Relaxed structures from a DFT study of Ti(CH3CH(CH3)O)4 adsorbed on Si/Ti-terminated C54-TiSi2(131) (axes a < b < c)

They can include metastable forms and reference structures, such as a clean host or a free molecule. Learned potentials proposed many of the starting structures, and made any amorphous part.

A slab (C12H28O4Si80Ti41), relaxed in rev-vdW-DF2 with the first 60 atoms held:
165
Lattice="15.1954 0 0 -5.8496 12.1247 0 0 0 27.5" pbc="T T F"
Si 11.738 0.119 6.04
Si 14.413 0.924 6
Ti 1.853 1.734 6.02
Si 4.489 2.544 6.04
Si 7.165 3.349 6
Ti 9.801 4.159 6.02
Si 12.437 4.969 6.04
Si -0.084 5.774 6
Ti 2.553 6.584 6.02
Si 5.189 7.394 6.04
Si 7.864 8.199 6
Ti 10.5 9.009 6.02
Si -2.059 9.819 6.04
Si 0.616 10.623 6
Ti 3.252 11.434 6.02
Si 3.791 0.17 6.575
Ti 6.427 0.98 6.595
Si 9.063 1.79 6.615
Si 11.738 2.595 6.575
Ti -0.821 3.405 6.595
Si 1.815 4.215 6.615
Si 4.49 5.019 6.575
Ti 7.126 5.83 6.595
Si 9.763 6.64 6.615
Si -2.758 7.444 6.575
Ti -0.122 8.255 6.595
Si 2.514 9.065 6.615
Si 5.189 9.869 6.575
Ti 7.826 10.679 6.595
Si -4.734 11.49 6.615
Si 10.264 0.332 8.302
Ti 12.9 1.142 8.322
Si 0.341 1.952 8.342
Si 3.016 2.757 8.302
Ti 5.652 3.567 8.322
Si 8.288 4.377 8.342
Si 10.963 5.181 8.302
Ti -1.596 5.992 8.322
Si 1.04 6.802 8.342
Si 3.715 7.606 8.302
Ti 6.351 8.417 8.322
Si 8.988 9.227 8.342
Si -3.533 10.031 8.302
Ti -0.897 10.842 8.322
Si 1.74 11.652 8.342
Ti 2.279 0.388 8.898
Si 4.915 1.198 8.918
Si 7.59 2.002 8.878
Ti 10.226 2.812 8.898
Si 12.862 3.623 8.918
Si 0.342 4.427 8.878
Ti 2.978 5.237 8.898
Si 5.614 6.048 8.918
Si 8.289 6.852 8.878
Ti 10.925 7.662 8.898
Si -1.634 8.473 8.918
Si 1.041 9.277 8.878
Ti 3.677 10.087 8.898
Si 6.313 10.898 8.918
Si 8.988 11.702 8.878
Si 14.055 2.158 10.621
Si 6.799 4.581 10.628
Si -0.448 7.005 10.621
Si 7.493 9.433 10.629
Si 0.268 11.86 10.619
Ti 8.726 0.555 10.681
Si 11.369 1.382 10.681
Ti 1.485 2.981 10.653
Si 4.118 3.796 10.682
Ti 9.423 5.407 10.68
Si 12.064 6.236 10.693
Ti 2.174 7.823 10.679
Si 4.813 8.654 10.684
Ti 10.119 10.268 10.695
Si -2.409 11.081 10.669
Si 3.453 1.437 11.202
Ti 6.083 2.21 11.197
Si 11.396 3.878 11.18
Ti -1.177 4.635 11.221
Si 4.151 6.291 11.173
Ti 6.767 7.056 11.189
Si -3.096 8.736 11.209
Ti -0.46 9.488 11.178
Si 4.851 11.149 11.169
Ti 7.47 11.91 11.191
Si 0.744 0.624 11.299
Si 8.672 3.043 11.271
Si 1.417 5.454 11.275
Si 9.368 7.891 11.267
Si 2.127 10.312 11.268
Si 10.008 1.577 12.914
Ti 12.525 2.392 12.882
Si -0.065 3.142 12.945
Si 2.766 3.971 12.865
Ti 5.268 4.795 12.887
Si 10.694 6.44 12.899
Ti -1.964 7.232 12.896
Si 3.459 8.837 12.913
Ti 5.962 9.661 12.887
Si -3.772 11.273 12.945
Ti -1.245 12.066 12.877
Si 7.168 0.735 12.974
Si 7.859 5.586 12.97
Si 0.61 8.011 12.967
Si 8.542 10.443 12.97
Ti 9.896 4.083 13.444
Ti 2.648 6.487 13.432
Si 7.878 8.024 13.435
Ti 3.355 11.347 13.434
Si 14.4 0.733 13.484
Si 4.684 2.368 13.518
Si 7.242 3.204 13.485
Si 12.555 4.832 13.523
Si 0.002 5.637 13.484
Si 5.329 7.241 13.525
Si -1.84 9.665 13.496
Si 0.706 10.472 13.477
Si 6.012 12.108 13.512
Ti 1.926 1.641 13.626
Ti 10.543 8.965 13.601
O 1.633 1.416 15.501
O 10.489 9.329 15.49
Ti -4.611 11.415 15.525
H -0.041 3.629 15.843
H 9.843 6.691 15.947
H 2.401 4.014 15.956
H 7.287 9.865 16.026
H -2.933 7.264 16.051
H -0.441 11.689 16.223
H -0.761 2.109 16.431
H 13.157 0.211 16.457
O -3.058 11.264 16.45
C 0.012 2.862 16.63
H 8.605 7.788 16.603
C 1.399 2.237 16.677
C 9.629 7.42 16.746
C 10.646 8.55 16.713
H -2.399 8.844 16.688
O 9.198 11.588 16.666
H 3.492 2.859 16.76
C 2.485 3.299 16.791
C -3.123 8.031 16.821
C 7.212 10.27 17.047
C 7.859 11.646 17.131
C -0.785 11.399 17.227
H 3.584 0.816 17.323
H -0.689 10.306 17.321
H 6.145 10.335 17.309
C -2.227 11.842 17.445
H 1.456 1.55 17.539
H 10.444 9.257 17.537
H -0.208 3.346 17.594
H 2.37 3.852 17.735
H 9.687 6.901 17.715
H 7.701 9.573 17.745
H -2.969 7.569 17.809
H -0.128 11.874 17.971
C 13.697 0.069 18.554
H 14.169 1.06 18.601
C -2.756 11.472 18.828
H 12.662 0.161 18.919
H -3.811 11.766 18.931
H -2.683 10.384 18.984
H 8.393 11.512 19.224
H -2.173 11.976 19.613

A slab (C12H28O4Si80Ti41), relaxed in rev-vdW-DF2 with the first 60 atoms held:
165
Lattice="15.1954 0 0 -5.8496 12.1247 0 0 0 27.5" pbc="T T F"
Si 11.738 0.119 6.04
Si 14.413 0.924 6
Ti 1.853 1.734 6.02
Si 4.489 2.544 6.04
Si 7.165 3.349 6
Ti 9.801 4.159 6.02
Si 12.437 4.969 6.04
Si -0.084 5.774 6
Ti 2.553 6.584 6.02
Si 5.189 7.394 6.04
Si 7.864 8.199 6
Ti 10.5 9.009 6.02
Si -2.059 9.819 6.04
Si 0.616 10.623 6
Ti 3.252 11.434 6.02
Si 3.791 0.17 6.575
Ti 6.427 0.98 6.595
Si 9.063 1.79 6.615
Si 11.738 2.595 6.575
Ti -0.821 3.405 6.595
Si 1.815 4.215 6.615
Si 4.49 5.019 6.575
Ti 7.126 5.83 6.595
Si 9.763 6.64 6.615
Si -2.758 7.444 6.575
Ti -0.122 8.255 6.595
Si 2.514 9.065 6.615
Si 5.189 9.869 6.575
Ti 7.826 10.679 6.595
Si -4.734 11.49 6.615
Si 10.264 0.332 8.302
Ti 12.9 1.142 8.322
Si 0.341 1.952 8.342
Si 3.016 2.757 8.302
Ti 5.652 3.567 8.322
Si 8.288 4.377 8.342
Si 10.963 5.181 8.302
Ti -1.596 5.992 8.322
Si 1.04 6.802 8.342
Si 3.715 7.606 8.302
Ti 6.351 8.417 8.322
Si 8.988 9.227 8.342
Si -3.533 10.031 8.302
Ti -0.897 10.842 8.322
Si 1.74 11.652 8.342
Ti 2.279 0.388 8.898
Si 4.915 1.198 8.918
Si 7.59 2.002 8.878
Ti 10.226 2.812 8.898
Si 12.862 3.623 8.918
Si 0.342 4.427 8.878
Ti 2.978 5.237 8.898
Si 5.614 6.048 8.918
Si 8.289 6.852 8.878
Ti 10.925 7.662 8.898
Si -1.634 8.473 8.918
Si 1.041 9.277 8.878
Ti 3.677 10.087 8.898
Si 6.313 10.898 8.918
Si 8.988 11.702 8.878
Si 14.056 2.158 10.621
Si 6.8 4.581 10.628
Si -0.448 7.005 10.621
Si 7.493 9.433 10.629
Si 0.268 11.86 10.619
Ti 8.726 0.555 10.681
Si 11.369 1.382 10.681
Ti 1.485 2.98 10.654
Si 4.118 3.796 10.682
Ti 9.423 5.407 10.68
Si 12.065 6.236 10.693
Ti 2.174 7.823 10.68
Si 4.813 8.654 10.685
Ti 10.119 10.267 10.695
Si -2.409 11.08 10.669
Si 3.453 1.437 11.202
Ti 6.084 2.21 11.195
Si 11.396 3.878 11.18
Ti -1.176 4.634 11.222
Si 4.151 6.291 11.173
Ti 6.767 7.056 11.189
Si -3.097 8.736 11.21
Ti -0.46 9.488 11.179
Si 4.851 11.148 11.169
Ti 7.47 11.91 11.191
Si 0.744 0.624 11.301
Si 8.672 3.043 11.271
Si 1.417 5.454 11.276
Si 9.369 7.891 11.268
Si 2.127 10.312 11.268
Si 10.007 1.577 12.914
Ti 12.525 2.393 12.881
Si -0.064 3.141 12.948
Si 2.766 3.97 12.868
Ti 5.268 4.795 12.886
Si 10.694 6.439 12.899
Ti -1.964 7.231 12.897
Si 3.459 8.837 12.914
Ti 5.962 9.661 12.887
Si -3.773 11.27 12.948
Ti -1.246 12.065 12.878
Si 7.167 0.735 12.974
Si 7.859 5.586 12.97
Si 0.61 8.011 12.968
Si 8.542 10.443 12.971
Ti 9.896 4.083 13.444
Ti 2.649 6.486 13.433
Si 7.877 8.025 13.435
Ti 3.356 11.347 13.435
Si 14.401 0.735 13.486
Si 4.687 2.368 13.515
Si 7.242 3.204 13.485
Si 12.558 4.831 13.525
Si 0.002 5.636 13.485
Si 5.329 7.242 13.524
Si -1.839 9.664 13.499
Si 0.706 10.473 13.479
Si 6.012 12.109 13.511
Ti 1.932 1.638 13.625
Ti 10.542 8.963 13.604
O 1.669 1.399 15.503
O 10.491 9.322 15.494
Ti -4.579 11.405 15.538
H 0.07 3.657 15.867
H 2.527 3.966 15.98
H 9.781 6.7 15.957
H 7.28 9.915 16.037
H -2.979 7.218 16.061
H -0.409 11.561 16.294
H 13.21 0.261 16.461
H -0.694 2.157 16.451
O -3.036 11.236 16.473
H 8.57 7.828 16.611
C 1.469 2.216 16.688
C 0.103 2.885 16.651
C 10.628 8.542 16.719
H -2.412 8.787 16.693
O 9.231 11.592 16.677
H 3.582 2.765 16.765
C 2.591 3.239 16.806
C 9.585 7.436 16.754
C -3.153 7.99 16.828
C 7.212 10.324 17.056
C 7.892 11.684 17.138
H 6.146 10.416 17.316
C -0.775 11.282 17.293
H 3.643 0.746 17.387
H -0.716 10.187 17.388
H 1.507 1.519 17.543
H 10.441 9.254 17.541
C -2.205 11.77 17.492
H -0.098 3.372 17.618
H 9.631 6.918 17.725
H 2.5 3.786 17.757
H -3.009 7.529 17.818
H 7.682 9.618 17.758
H -0.113 11.734 18.047
C 13.739 0.112 18.559
H 14.237 1.089 18.606
H 12.706 0.232 18.919
C -2.77 11.396 18.86
H -2.734 10.305 19.002
H -3.816 11.724 18.952
H 8.414 11.543 19.234
H -2.183 11.869 19.662

A slab (C12H28O4Si80Ti41), relaxed in rev-vdW-DF2 with the first 60 atoms held:
165
Lattice="15.1954 0 0 -5.8496 12.1247 0 0 0 27.5" pbc="T T F"
Si 11.738 0.119 6.04
Si 14.413 0.924 6
Ti 1.853 1.734 6.02
Si 4.489 2.544 6.04
Si 7.165 3.349 6
Ti 9.801 4.159 6.02
Si 12.437 4.969 6.04
Si -0.084 5.774 6
Ti 2.553 6.584 6.02
Si 5.189 7.394 6.04
Si 7.864 8.199 6
Ti 10.5 9.009 6.02
Si -2.059 9.819 6.04
Si 0.616 10.623 6
Ti 3.252 11.434 6.02
Si 3.791 0.17 6.575
Ti 6.427 0.98 6.595
Si 9.063 1.79 6.615
Si 11.738 2.595 6.575
Ti -0.821 3.405 6.595
Si 1.815 4.215 6.615
Si 4.49 5.019 6.575
Ti 7.126 5.83 6.595
Si 9.763 6.64 6.615
Si -2.758 7.444 6.575
Ti -0.122 8.255 6.595
Si 2.514 9.065 6.615
Si 5.189 9.869 6.575
Ti 7.826 10.679 6.595
Si -4.734 11.49 6.615
Si 10.264 0.332 8.302
Ti 12.9 1.142 8.322
Si 0.341 1.952 8.342
Si 3.016 2.757 8.302
Ti 5.652 3.567 8.322
Si 8.288 4.377 8.342
Si 10.963 5.181 8.302
Ti -1.596 5.992 8.322
Si 1.04 6.802 8.342
Si 3.715 7.606 8.302
Ti 6.351 8.417 8.322
Si 8.988 9.227 8.342
Si -3.533 10.031 8.302
Ti -0.897 10.842 8.322
Si 1.74 11.652 8.342
Ti 2.279 0.388 8.898
Si 4.915 1.198 8.918
Si 7.59 2.002 8.878
Ti 10.226 2.812 8.898
Si 12.862 3.623 8.918
Si 0.342 4.427 8.878
Ti 2.978 5.237 8.898
Si 5.614 6.048 8.918
Si 8.289 6.852 8.878
Ti 10.925 7.662 8.898
Si -1.634 8.473 8.918
Si 1.041 9.277 8.878
Ti 3.677 10.087 8.898
Si 6.313 10.898 8.918
Si 8.988 11.702 8.878
Si 14.066 2.149 10.605
Si 6.802 4.585 10.619
Si -0.434 7.006 10.638
Si 7.488 9.446 10.616
Si 0.253 11.861 10.628
Ti 8.729 0.564 10.673
Si 11.356 1.367 10.693
Ti 1.49 2.96 10.659
Si 4.123 3.8 10.67
Ti 9.426 5.415 10.665
Si 12.086 6.211 10.692
Ti 2.186 7.833 10.652
Si 4.815 8.659 10.672
Ti 10.126 10.251 10.67
Si -2.445 11.065 10.701
Si 3.45 1.433 11.177
Ti 6.073 2.212 11.201
Si 11.383 3.861 11.209
Si 1.439 5.462 11.235
Si 4.147 6.301 11.16
Ti 6.757 7.07 11.17
Si -3.111 8.679 11.196
Ti -0.463 9.486 11.194
Si 4.838 11.151 11.182
Ti 7.468 11.911 11.241
Si 0.736 0.602 11.282
Si 8.68 3.045 11.287
Ti -1.163 4.621 11.252
Si 9.348 7.905 11.284
Si 2.122 10.322 11.271
Si 10.672 6.414 12.777
Si 7.187 0.747 12.949
Ti 12.561 2.323 12.86
Si 2.777 3.981 12.876
Ti 5.265 4.818 12.868
Si 7.831 5.608 12.928
Si 0.71 8.057 12.908
Si 3.454 8.845 12.89
Ti 5.961 9.664 12.883
Ti -1.27 12.113 12.887
Si 9.997 1.599 12.954
Si -0.061 3.082 12.952
Si 8.578 10.38 12.954
Si -3.88 11.277 13.016
Ti -1.961 7.226 13.092
Si -2.004 9.762 13.33
Si 7.19 3.21 13.44
Si 12.54 4.729 13.448
Si 0.16 5.58 13.361
Ti 2.655 6.49 13.423
Ti 3.336 11.352 13.445
Si 14.502 0.744 13.532
Ti 1.976 1.642 13.457
Si 4.635 2.418 13.541
Si 5.316 7.251 13.52
Si 7.83 8.011 13.471
Si 0.682 10.525 13.495
Si 5.977 12.1 13.54
Ti 9.853 4.156 13.638
Ti 10.566 8.832 13.644
O -2.022 7.299 15.133
Ti 11.521 6.165 15.305
H -0.452 8.597 15.353
O 9.872 4.826 15.48
O 10.541 8.026 15.491
H 9.206 10.375 15.722
H -0.966 3.708 15.813
H 8.415 2.468 15.955
H 7.165 4.645 16.031
C -1.131 8.02 16.013
H 0.21 6.322 16.185
H 8.604 8.003 16.19
H -2.51 9.678 16.283
C 9.588 8.383 16.531
H 10.093 2.359 16.554
C 9.116 2.833 16.722
C 9.214 4.355 16.686
O 12.268 5.232 16.692
H 7.904 6.096 16.747
C 9.506 9.897 16.668
H 11.939 3.208 16.752
C 7.843 5.003 16.821
C -0.284 7.06 16.834
C -1.152 3.588 16.891
C -1.881 9.01 16.888
H -4.718 10.312 16.978
H -0.966 2.534 17.151
C 12.601 3.959 17.227
H -0.44 4.218 17.443
H 0.492 7.628 17.372
H -1.155 9.628 17.438
H 8.753 10.164 17.426
H 9.86 4.684 17.517
H -0.904 6.523 17.564
H -2.51 8.482 17.616
H 8.741 2.513 17.707
H 7.402 4.742 17.795
H 10.193 6.668 17.751
C 9.948 7.732 17.861
H 10.805 8.233 18.332
H 9.09 7.809 18.547
C 12.364 3.963 18.735
H 11.318 4.194 18.98
H 12.609 2.979 19.162
H -2.189 4.718 19.214

A slab (C12H28O4Si80Ti41), relaxed in rev-vdW-DF2 with the first 60 atoms held:
165
Lattice="15.1954 0 0 -5.8496 12.1247 0 0 0 27.5" pbc="T T F"
Si 11.738 0.119 6.04
Si 14.413 0.924 6
Ti 1.853 1.734 6.02
Si 4.489 2.544 6.04
Si 7.165 3.349 6
Ti 9.801 4.159 6.02
Si 12.437 4.969 6.04
Si -0.084 5.774 6
Ti 2.553 6.584 6.02
Si 5.189 7.394 6.04
Si 7.864 8.199 6
Ti 10.5 9.009 6.02
Si -2.059 9.819 6.04
Si 0.616 10.623 6
Ti 3.252 11.434 6.02
Si 3.791 0.17 6.575
Ti 6.427 0.98 6.595
Si 9.063 1.79 6.615
Si 11.738 2.595 6.575
Ti -0.821 3.405 6.595
Si 1.815 4.215 6.615
Si 4.49 5.019 6.575
Ti 7.126 5.83 6.595
Si 9.763 6.64 6.615
Si -2.758 7.444 6.575
Ti -0.122 8.255 6.595
Si 2.514 9.065 6.615
Si 5.189 9.869 6.575
Ti 7.826 10.679 6.595
Si -4.734 11.49 6.615
Si 10.264 0.332 8.302
Ti 12.9 1.142 8.322
Si 0.341 1.952 8.342
Si 3.016 2.757 8.302
Ti 5.652 3.567 8.322
Si 8.288 4.377 8.342
Si 10.963 5.181 8.302
Ti -1.596 5.992 8.322
Si 1.04 6.802 8.342
Si 3.715 7.606 8.302
Ti 6.351 8.417 8.322
Si 8.988 9.227 8.342
Si -3.533 10.031 8.302
Ti -0.897 10.842 8.322
Si 1.74 11.652 8.342
Ti 2.279 0.388 8.898
Si 4.915 1.198 8.918
Si 7.59 2.002 8.878
Ti 10.226 2.812 8.898
Si 12.862 3.623 8.918
Si 0.342 4.427 8.878
Ti 2.978 5.237 8.898
Si 5.614 6.048 8.918
Si 8.289 6.852 8.878
Ti 10.925 7.662 8.898
Si -1.634 8.473 8.918
Si 1.041 9.277 8.878
Ti 3.677 10.087 8.898
Si 6.313 10.898 8.918
Si 8.988 11.702 8.878
Si 14.046 2.156 10.628
Si 6.799 4.581 10.621
Si -0.455 7.007 10.629
Si 7.514 9.435 10.619
Si 0.26 11.859 10.623
Ti 8.732 0.557 10.655
Si 11.365 1.371 10.682
Ti 1.475 2.983 10.683
Si 4.116 3.811 10.695
Ti 9.422 5.398 10.68
Si 12.06 6.228 10.684
Ti 2.171 7.843 10.697
Si 4.838 8.656 10.671
Ti 10.124 10.255 10.681
Si -2.428 11.081 10.68
Si 3.449 1.454 11.178
Ti 6.072 2.21 11.221
Si 11.398 3.865 11.173
Ti -1.181 4.631 11.191
Si 4.151 6.311 11.208
Ti 6.788 7.063 11.178
Si -3.097 8.722 11.165
Ti -0.475 9.485 11.183
Si 4.849 11.137 11.204
Ti 7.482 11.91 11.195
Si 0.724 0.618 11.27
Si 8.664 3.029 11.278
Si 1.421 5.467 11.27
Si 9.375 7.888 11.267
Si 2.143 10.325 11.301
Si 10.013 1.545 12.867
Ti 12.515 2.369 12.887
Si 2.744 4.017 12.903
Ti 5.283 4.807 12.897
Si 10.705 6.412 12.912
Ti -1.988 7.235 12.887
Si 3.473 8.847 12.945
Ti 6.001 9.641 12.877
Si -3.793 11.279 12.915
Ti -1.274 12.092 12.879
Si 7.18 0.721 12.955
Si -0.088 3.163 12.972
Si 7.857 5.587 12.968
Si 0.589 8.02 12.971
Si 8.564 10.436 12.975
Ti 1.949 1.659 13.443
Ti 9.895 4.062 13.433
Si -0.074 5.604 13.444
Ti 10.603 8.922 13.432
Si 14.489 0.78 13.486
Si 4.61 2.405 13.52
Si 7.25 3.212 13.49
Si 12.575 4.816 13.524
Si 5.407 7.24 13.494
Si 7.954 8.049 13.475
Si -1.936 9.68 13.488
Si 0.606 10.44 13.476
Si 6.086 12.067 13.516
Ti 2.592 6.545 13.604
Ti 3.325 11.339 13.631
O 2.531 6.905 15.497
Ti 2.666 8.985 15.546
O 3.064 11.08 15.514
H 7.333 1.207 15.929
H 4.123 4.656 15.911
H 9.803 1.515 15.984
H 1.604 4.377 16.02
H -1.07 10.309 16.229
H 6.846 9.038 16.277
H 4.873 6.16 16.514
H -0.356 7.904 16.489
O 4.211 8.788 16.474
H 0.746 11.824 16.54
H 10.872 0.304 16.733
C 7.389 0.435 16.713
C 4.074 5.429 16.696
C 2.713 6.108 16.704
O 1.272 9.139 16.699
C 2.905 11.892 16.711
C 9.885 0.782 16.803
C 1.568 5.116 16.836
H 0.592 5.619 16.792
C 0.013 8.684 17.187
C -0.988 9.834 17.216
C 6.477 8.763 17.275
H 6.499 7.665 17.36
H 5.095 10.395 17.388
H 2.682 6.829 17.536
C 5.065 9.294 17.488
H -1.983 9.455 17.496
H 2.961 11.189 17.561
H 7.213 0.919 17.687
H 4.251 4.941 17.667
H 9.824 1.324 17.76
H 1.646 4.582 17.796
H 7.158 9.186 18.029
H -0.681 10.59 17.955
H 0.895 7.248 18.58
C 0.192 8.09 18.582
C 4.502 8.929 18.859
H -0.774 7.73 18.965
H 4.51 7.837 18.995
H 3.466 9.284 18.963
H 0.572 8.862 19.269
H 5.11 9.381 19.657
